formula; system; method; remark; N 1s BE (vs. E_vac of the adsorbate-free surface, one-point calibration to experiment) [eV]; binding energy offset of the nitrogen 1s photoemission peak from the substrate's own peak [eV]
pristine β-Si3N4(0001); "surface N atom (bonded to 2 Si, and to Si of the adsorbate; 0.2 Å below the adsorbate-free surface's top heavy atom) beside reacted SiMe3(NHSiMe3) (split into C5H16NSi2 (on N and Si) and CH3 (on Si)), coverage 0.67 × 10¹⁴ cm⁻²"; PBEsol ΔSCF on r²SCAN+rVV10 geometries; "its lab check passed, but had no case like this; the surface is metastable, as it has a lower form; other products may be lower"; 403.23; 0.41